Task: estimate the r²SCAN ΔSCF on r²SCAN+rVV10 geometries result for a surface Ru atom (bonded to 6 Al and 4 Ru, and to Si of the adsorbate; 0.1 Å above the adsorbate-free surface's top heavy atom) beside reacted SiH2 (split into SiH (on Ru) and H (on Ru)) on bare RuAl(110) (coverage 1.00 per nm²) (remark: its lab check passed, but had no case like this; other products may be lower).
Answer: binding energy offset of the ruthenium 3d5/2 photoemission peak from the substrate's own peak 0.23 eV, Ru 3d5/2 core-level shift excluding final-state screening, relative to the same line of the substrate 0.20 eV and relaxation contribution to the Ru 3d5/2 chemical shift with respect to the substrate peak 0.03 eV